Computed values

* pyroxene-type BiGaO3: HSE06+D3 volume 13.5 Å³/atom